Simulation summary

| Formula | Space group | Case | Functional | Remark | Result |
|---|---|---|---|---|---|
| (11-20)-oriented KO₃Br surface | R3m, no. 160 | 11.9 Å film | HSE06@PBE | - | ionisation energy 7.5 eV |
| InGa5P3As3 | Pmm2 | neutral P vacancy (next to 3 Ga and 1 In), 24-atom cell | hybrid DFT (HSE06) | doubtful | M_tot per cell 0.000 Bohr magnetons; largest single-site spin moment (m_max) 0.000 Bohr magnetons |
| IrCo3Ni4 | C2/m | neutral Co-on-Ir antisite, 32-atom cell, from the pure elements | MACE-MPA-0 (machine-learned potential) | - | ΔEf -0.2 eV |
| Cs₂NaAsBr₆ | Fm-3m, no. 225 | - | DFT (r2SCAN) | - | cell length a 11.12 angstrom |
| TaIr | Pmma, no. 51 | Cd_Ir (site 2 of 2), 1 in 12 | r2SCAN+SOC | - | density of electronic states g(E) within roughly 0.4 eV on either side of the Fermi level 0.736 states/eV per atom |
| PdNi₃In₆ | P3m1, no. 156 | neutral V_In (site 4 of 6), 30-atom cell | r2SCAN+rVV10+SOC | - | density of electronic states g(E) within roughly 0.4 eV on either side of the Fermi level 0.379 states/eV per atom |
| Co5CuGa4 | P4/mmm | - | hybrid DFT (HSE06) | doubtful: it includes the strain energy of another functional's geometry | heat of formation 0.0 eV per atom |
| ordered YSc₁.₅Al₀.₅N₃ | Pm, no. 6 | neutral V_N (site 3 of 6), 24-atom cell | DFT (r2SCAN) | - | calculated largest eigenvalue gap in the neighborhood of the Fermi level 0.764 eV; calculated electronic gap between occupied and empty levels 0.000 eV |